DFT results

CH₃CHC(O)CHCHCHC adsorbed on the Rh(111) surface; rev-vdW-DF2; shortest bond from adsorbate C to surface Rh 1.96 Å; shortest bond from adsorbate O to surface Rh 2.09 Å; longest C-C bond length within the adsorbate 1.51 Å; C-O bond length within the adsorbate 1.31 Å
fluorinated wurtzite ZnO(0001), with 5.6 bridging F per nm², etch step *ZnF + HCl(g) → *ZnF-Cl + H (on 1 F) (HCl splitting its H-Cl bond), site containing one O initially bound to Zn atoms 1.94, 2.01, 2.04 and 2.05 Å away, 1.08 nm² slab cell; r2SCAN+rVV10 (remark: not checked against measurements; the polar slab has an unscreened field); reaction energy (from the separated reactants to the product) -1.20 eV
Al(CH3CH(CH2)CH3)F adsorbed on Al-terminated RuAl(100); r2SCAN+rVV10//rev-vdW-DF2 (remark: the same calculation in rev-vdW-DF2 missed its lab check); formation energy (against Al(s), CH4(g), HF(g) and H2(g)) 0.39 eV
clean Mo(110), N atom (bonded to 2 C and Zr) of intact adsorbed Zr(NMe2)4, adsorbed at an areal density of 0.89/nm²; r2SCAN+rVV10; shortest bond length N-C 1.44 Å; longest bond length N-C 1.45 Å; bond length N-Zr 2.09 Å; height above the adsorbate-free surface's top heavy atom 4.8 Å
the gas-phase dissociation IrHCl3⁻ → IrHCl2 + Cl⁻; ωB97M-V//ωB97X-D3(BJ) (remark: not checked against measurements); dissociation energy at 0 K 2.34 eV
amorphous phase of InGaZnO₄ (270 K/ps quench), O atom (bonded to 1 Ga and 2 Zn; 3.64 Å from the defect) at interstitial H (charge -1; as a hydroxyl; nearest metals Ga at 2.4 Å, In at 2.6 Å, In at 2.6 Å, Zn at 3.0 Å and Ga at 3.2 Å); LAK on r2SCAN geometries (remark: such values missed their lab check; a learned potential made the glass; it may ionize in a larger cell; metals trap two of the electrons, and in HSE06 such forms are almost never as stable as charge +1; includes a lasting rearrangement of the glass); quadrupole coupling C_Q of ¹⁷O -4.07 MHz
N3≡Si• dangling bond near the Si₃N₄/GaN(11̄00) interface, 5.0 Å into the amorphous Si3N4 from interface 2, total charge 0, reaction: Si• + H2 → Si-H + H; LC-ωPBE (remark: one path at one site in one model; the bonds that change differ from those named; the released atom ends up bonded, not free; an end point may not be fully relaxed; not checked against measurements); energy of the initial state relative to the neutral dangling bond alone and H2 in the gas 0.64 eV; energy of the transition state relative to the neutral dangling bond alone and H2 in the gas 1.08 eV; reaction energy from separated reactants to separated products 0.65 eV
the fourth intermediate in the aqueous cleavage of the Ge-O bond of Ge(OH)F2-OGe(OH)3 (a cluster model of GeO2) by OH⁻, 3 further explicit waters, etchant at 1 mol/L, associative path; at this point: adduct; ωB97M-V/SMD//B3LYP-D4; Ge-O Wiberg bond order (bond to the leaving group) 0.60; intrinsic atomic orbital charge on the central Ge 1.75 e; intrinsic atomic orbital charge on the leaving O -0.97 e
t-ZrO₂:Al (P42/nmc) with 6.25% Al on the cation sublattice and 1.56% charge-compensating V_O on the O sublattice, on a (001) polar-phase template at -3% epitaxial strain, in its own energetically favored orientation, one Zr₃₀Al₂O₆₃ quasirandom configuration; r2SCAN+rVV10 (remark: this method missed its lab check); energy relative to the polar Pca21 film -37.8 meV per formula unit
F-covered α-cristobalite SiO₂(101), 4.9 F per nm², etch step (*O)SiF3 + F(g) → *O• + SiF4(g) (F• breaking the last Si-O back bond, from the Si side; once the site has reacted with 2 HF), A = 1.63 nm² per surface cell; r2SCAN+rVV10; Si-F distance at the transition state (a bond that the reaction forms) 2.04 Å; Si-O distance at the transition state (a bond that the reaction breaks) 1.63 Å; lower bound on the transition state's imaginary frequency 248 cm-1
gas-phase dissociative attachment (e + FeBr₂(CO)₂ → CO + FeBr₂(CO)⁻); PBE0-D3(BJ)//ωB97X-D3(BJ) (remark: not checked against measurements); thermochemical threshold energy at 0 K -1.97 eV
dissociative electron attachment to gas-phase GeH₂(CF₃) yielding GeH(CF₃)⁻ + H; B2GP-PLYP-D3(BJ)//ωB97X-D3(BJ) (remark: not checked against measurements); thermochemical threshold energy at 0 K 0.57 eV
the reaction Al(N(CH3)2)Cl* → AlCl* + N(CH3)2* on Al/Rh-terminated RhAl(110); harmonic transition-state theory on rev-vdW-DF2 (remark: this method missed its lab check on barriers); log10 of the forward rate constant in s⁻¹ (200 °C) 5.4; log10 of the forward rate constant in s⁻¹ (300 °C) 6.6; log10 of the forward rate constant in s⁻¹ (400 °C) 7.5; log10 of the backward rate constant in s⁻¹ (300 °C, per site at unit coverages) 10.6
gas-phase ion-pair formation e⁻ + RhCp(C4H6) → Rh(C4H6)⁺ + Cp⁻ + e⁻, ligand: butadiene; PBE0-D3(BJ)//ωB97X-D3(BJ) (remark: not checked against measurements); thermochemical threshold energy at 0 K 8.79 eV
amorphous Al2O3 with 7.2 OH per nm², reaction CF3COOH → O2CCF3* + H*, 1.11 nm² cell, gas at 10 Pa; transition-state theory on ωB97M-V//r2SCAN+rVV10 (remark: r2SCAN+rVV10 missed its lab check on sticking probabilities; one patch of a glass that a learned potential made; other bonds change too; the product can fall back, so it assumes a further step that takes 1 s; the product is barely a minimum; the slab has a lower form; with estimated vibrations); log10 of the net rate per site in s⁻¹, ignoring competing reactions (150 °C) -2.0; log10 of the net rate per site in s⁻¹, ignoring competing reactions (250 °C) -3.5; log10 of the net rate per site in s⁻¹, ignoring competing reactions (350 °C) -5.2; log10 of the net rate per site in s⁻¹, ignoring competing reactions (450 °C) -6.5
Cl₂ adsorbed at the bare (101̄0) facet of GaN, non-dissociative adsorption, θ = 1.01 nm⁻²; RPBE-D3//r2SCAN+rVV10 (remark: not checked against measurements; at best metastable, as a reacted form is lower in r2SCAN+rVV10); adsorption energy (negative if bound) -0.79 eV
Zr(CH3NCH2) adsorbed on Si-terminated ZrSi2(021) (axes c < a < b); RPBE//rev-vdW-DF2 (remark: the same calculation in rev-vdW-DF2 missed its lab check); formation energy (against Zr(s), CH4(g), NH3(g) and H2(g)) 1.54 eV
a-SiC:H with 42 at.% H (modeled as Si₄₀C₄₄H₆₀), reaction Si-Si + H2O → Si-OH + H-Si of one molecule with one Si-Si bond, at one 2.31 Å bond picked as typical, with the attacked Si bonded to 1 H, 2 C and 1 Si, and the leaving Si to 2 C and 2 Si at angles of 103°, 113° and 114° to the bond, with the molecule beside it, before it reacts; r2SCAN+rVV10 (remark: the glass is a bond-switching model); distance from the attacked Si to the leaving Si 2.31 Å; distance from the attacked Si to the molecule's O 3.27 Å; distance from the molecule's O to the transferred H 0.97 Å; distance from the leaving Si to the transferred H 5.37 Å
an isolated pair of neutral P and Zr atoms, lowest electronic state found, spin-unrestricted; scalar-relativistic r2SCAN; expectation value of S² (1.8 Å apart) 0.75; expectation value of S² (2 Å apart) 0.76
beta-Si₃N₄ (No. 176), silicon self-interstitial, total magnetization (μB): 1 for q = -3, 0 for q = -4, metastable minimum for q = -3; HSE06 (remark: an unsure charge correction; such values missed their lab check); emission width at 0 K (hole capture at charge -4) 0.60 eV
Al1 Hf1 (No. 63), hafnium vacancy; PBEsol (remark: the same calculation in r2SCAN missed its lab check on diffusion in compounds); migration barrier (along a) 1.73 eV; activation energy of diffusion, formation plus migration (along a, stoichiometric crystal at 300 °C) 4.60 eV; migration barrier (along c) 1.73 eV; activation energy of diffusion, formation plus migration (along c, stoichiometric crystal at 300 °C) 4.60 eV
gaseous Al(acac)3, name: tris(acetylacetonato)aluminium; r2SCAN-D4//ωB97X-D3(BJ) (remark: not checked against measurements); vertical ionization energy 7.41 eV; adiabatic ionization energy 7.47 eV; adiabatic electron affinity 0.27 eV; anion vertical detachment energy 0.63 eV
hydroxylated tetragonal SrTiO3(001), SrO-ended, with 3.3 OH that bridge two Sr and 3.3 lattice OH per nm², etch step *Sr + *OH + HI(g) → *Sr-I + H2O(g) (HI turning OH into H2O, with its I going to Sr), A = 1.21 nm² per surface cell; HSE06-D3(BJ)//r2SCAN+rVV10 (remark: not checked against measurements; the surface is metastable, as it has a lower form); reaction energy (from the separated reactants to the separated products) -1.58 eV
Rh(acac)3 adsorbed on Si-terminated MnP-type RhSi(011) (axes b < a < c) precovered with 2.5 N(CH3)2 per nm², 1.58 nm² cell, acac: acetylacetonate; r2SCAN+rVV10//rev-vdW-DF2 (remark: the same calculation in rev-vdW-DF2 missed its lab check on clean surfaces; it binds differently on the clean surface); change in adsorption energy from the clean surface (positive if weaker) 0.83 eV
4-layer stack of H-MoTe2 in AbA BcB CaC AcA stacking, site order: bottom to top, uppercase = anion; r2SCAN+rVV10 (remark: not checked against measurements); interlayer binding energy (per interface) 21.96 meV/Å²; electrostatic potential step (vacuum above minus below) -105.1 mV; out-of-plane 2D polarization (positive upward) -0.931 pC/m
Al1 Pd1 (No. 198), chlorine interstitial defect; PBEsol (remark: not checked against measurements; a host atom left its site as it relaxed; may not be converged with the cell's size); formation energy relative to that of Cl's most stable site (extreme Pd-rich limit, where a native defect costs no energy) 3.25 eV; formation energy relative to that of Cl's most stable site (extreme Al-rich limit, where a native defect costs no energy) 3.03 eV; formation energy relative to that of Cl's most stable site (chemical potentials midway between their two extremes) 2.45 eV
clean Ru(0001), (cyclopentadienyl)tris(dimethylamido)hafnium adsorbed on a full inhibitor layer of benzotriazole (bound by benzotriazole → C6H5N3*; 1.9 per nm²), less one molecule per cell,, slab cell with a surface area of 1.57 nm²; rev-vdW-DF2//r2SCAN+rVV10 (remark: not checked against measurements); molecular adsorption energy (negative if bound) -1.17 eV
bixbyite In₂O₃ (No. 206), iron-for-indium substitution, In site in a shell of 6 O, mean radius 2.18 Å, charge states +2 and +1 with net moments of 3 μB and 4 μB respectively, the +1 state being metastable; r²SCAN (remark: a lower electronic state was found; the host also self-traps holes; from an extrapolated curve; such barriers missed their lab check, and real ones can be far lower); Marcus capture barrier (hole capture at charge +1) 0.07 eV
a regular Si-Si bond near the interface of SiO2 on Si(001), 0.2 Å into the amorphous SiO2 from interface 2, total charge 0, reaction: Si-Si + HF → Si-F + H-Si; r²SCAN (remark: one path at one site in one model; only H's modes are counted; not checked against measurements); zero-point correction to the forward barrier (with hydrogen) -0.144 eV; zero-point correction to the forward barrier (with deuterium) -0.102 eV; zero-point correction to the reverse barrier (with hydrogen) -0.095 eV; zero-point correction to the reverse barrier (with deuterium) -0.067 eV; zero-point correction to the reaction energy (with hydrogen) -0.049 eV; zero-point correction to the reaction energy (with deuterium) -0.035 eV
amorphous multicomponent oxide with In, Ga and Zn cations in a mole ratio of 1:1:4, O atom (neighbours Zn at 1.90 Å (which has 3 O), Zn at 1.97 Å (4 O), Zn at 1.98 Å (4 O), Zn at 2.25 Å (5 O); 2.46 Å from the defect) at interstitial H (charge 0; as H on metal; nearest metals Zn at 1.7 Å, In at 2.0 Å, Zn at 2.7 Å, In at 2.8 Å and Zn at 3.2 Å); r²SCAN (remark: a learned potential made the glass; the structure isn't a minimum in HSE06; this form is never the stable one in HSE06); isotropic ¹⁷O hyperfine coupling -19.5 MHz; principal ¹⁷O hyperfine value (smallest in size) 1.2 MHz; principal ¹⁷O hyperfine value (middle in size) 1.4 MHz; principal ¹⁷O hyperfine value (largest in size) -61.2 MHz
Ti (No. 194), substitutional Pd on the Ti site at the maximum of the generalized stacking fault energy (GSFE) curve for 1/3[1̄21̄0] slip on the (101̄0) plane; PBEsol on r2SCAN geometries (remark: not checked against measurements); segregation energy (on the site nearest the fault plane, negative if bound) -0.012 eV; segregation energy (on the lowest site near the fault, negative if bound) -0.231 eV
a 3-layer stack of WS2 in AbA BcB AbA stacking, sites lettered from the bottom, anions in capitals, doped by two symmetric gates, carriers at 300 K, atoms held fixed; rev-vdW-DF2 (remark: not checked against measurements); share of the carriers on layer 1 from the bottom with 0.3×10¹³ holes per cm² 0.20; share of the carriers on layer 2 from the bottom with 0.3×10¹³ holes per cm² 0.60; share of the carriers on layer 3 from the bottom with 0.3×10¹³ holes per cm² 0.20; share of the carriers on layer 1 from the bottom with 0.3×10¹³ electrons per cm² 0.31; share of the carriers on layer 2 from the bottom with 0.3×10¹³ electrons per cm² 0.38; share of the carriers on layer 3 from the bottom with 0.3×10¹³ electrons per cm² 0.31